First-principles data

| Formula | Symmetry | Functional | Result |
|---|---|---|---|
| Ba3PdIn3Sn2 | P-62m | r2SCAN meta-GGA | intraband plasma frequency 2.87 eV; rms band velocity at the Fermi level 4.23 ×10⁵ m/s; λ × ρ_0 27.9 ×10⁻¹⁶ Ω m²; ħω_p,min 2.41 eV; maximum Drude plasma frequency 3.08 eV; ρλ product along the best axis 24.9 ×10⁻¹⁶ Ω m² |
| ScMnRu₂ intermetallic | P4/mmm | r2SCAN meta-GGA | intraband plasma frequency 5.92 eV; rms band velocity at the Fermi level 5.38 ×10⁵ m/s; λ × ρ_0 8.14 ×10⁻¹⁶ Ω m²; ħω_p,min 5.77 eV; maximum Drude plasma frequency 6.21 eV; ρλ product along the best axis 7.35 ×10⁻¹⁶ Ω m² |
| iron selenide (Fe₃Se₄) | P1̄ | r2SCAN meta-GGA | intraband plasma frequency 1.36 eV; rms band velocity at the Fermi level 2.26 ×10⁵ m/s; λ × ρ_0 68.1 ×10⁻¹⁶ Ω m²; ħω_p,min 0.86 eV; maximum Drude plasma frequency 1.87 eV; ρλ product along the best axis 45.1 ×10⁻¹⁶ Ω m² |
| yttrium ruthenium rhodium boride (YRu₂RhB) | P4/mmm | r2SCAN meta-GGA | intraband plasma frequency 4.68 eV; rms band velocity at the Fermi level 4.69 ×10⁵ m/s; λ × ρ_0 11.3 ×10⁻¹⁶ Ω m²; ħω_p,min 3.99 eV; maximum Drude plasma frequency 4.99 eV; ρλ product along the best axis 9.71 ×10⁻¹⁶ Ω m² |
| Mg₃Pd₂Ga₃ intermetallic | Cmcm | r2SCAN meta-GGA | intraband plasma frequency 5.98 eV; rms band velocity at the Fermi level 8.72 ×10⁵ m/s; λ × ρ_0 12.6 ×10⁻¹⁶ Ω m²; ħω_p,min 4.76 eV; maximum Drude plasma frequency 6.58 eV; ρλ product along the best axis 10.7 ×10⁻¹⁶ Ω m² |
| niobium rhenium silicide (NbReSi) | Ima2 | r2SCAN meta-GGA | intraband plasma frequency 1.73 eV; rms band velocity at the Fermi level 2.02 ×10⁵ m/s; λ × ρ_0 38.0 ×10⁻¹⁶ Ω m²; ħω_p,min 1.53 eV; maximum Drude plasma frequency 1.91 eV; ρλ product along the best axis 33.6 ×10⁻¹⁶ Ω m² |
| cobalt zirconium germanide (Co₂ZrGe) | Fm3̄m | r2SCAN meta-GGA | intraband plasma frequency 3.20 eV; rms band velocity at the Fermi level 5.55 ×10⁵ m/s; λ × ρ_0 27.1 ×10⁻¹⁶ Ω m²; transport spin polarization 100 % |
| strontium nickel platinum nitride (Sr₂NiPtN) | P4/mmm | r2SCAN meta-GGA | intraband plasma frequency 3.24 eV; rms band velocity at the Fermi level 4.91 ×10⁵ m/s; λ × ρ_0 23.3 ×10⁻¹⁶ Ω m²; ħω_p,min 1.43 eV; maximum Drude plasma frequency 5.23 eV; ρλ product along the best axis 9.10 ×10⁻¹⁶ Ω m² |